Calculated properties

Task: estimate the PET-MAD-S 1.6 (machine-learned potential) result for ZrV₉ (P6̄m2).
Answer: mean atomic volume 14.6 Å³/atom

Task: estimate the PET-OMAD-S (machine-learned potential) result for Nb₂TiN₃ (P3̄m1).
Answer: VRH shear modulus G 135.6 GPa, Hill-averaged Young's modulus 351.8 GPa, second-order elastic constant C11 457.2 GPa, second-order elastic constant C12 157.2 GPa, second-order elastic constant C13 240.1 GPa and second-order elastic constant C33 409.6 GPa

Q: What does RPBE give for rock-salt indium nitride (Fm3̄m) (+2.4% biaxial strain in the (001) plane)?
A: The lowest zone-center optical phonon frequency (negative if imaginary) is 149.7 cm-1.

Q: What does PBE give for ScYSi₂O₇ (C2) (+2% biaxial strain in the (001) plane, other dimensions held)?
A: The strain-induced change in total energy is 9.383 meV per atom and the mean in-plane stress σ_∥ (positive = tensile) is 6.178 GPa.

Q: What does WC give for NbBiBa₂O₆ (P4/mmm) (at 3 GPa)?
A: The mean atomic volume is 15.4 Å³/atom.

Task: estimate the GFN1-xTB (tight binding) result for W2MoS4Se2 (P3m1) (-2% uniaxial strain along [0001]).
Answer: hole effective mass (harmonic mean over directions) 0.599 mₑ, strain-induced change in total energy 1.796 meV per atom and uniaxial stress (tension positive) -1.715 GPa

Task: estimate the r²SCAN+D3(BJ)-ATM result for AlBNP (P3m1).
Answer: calculated E_gap 1.57 eV

Task: estimate the PBEsol result for CuCo (P6̄m2).
Answer: ΔE_f 0.16 eV atom⁻¹